Formula	Space group	System	Method	Remark	Highest zone-center phonon frequency [cm-1]
Ga4B3As7	R3m	-	PET-OMAD-S (machine-learned potential)	without LO-TO splitting	623
HOF	P2_12_12_1, orthorhombic	under 4 GPa pressure	rVV10	without LO-TO splitting	3217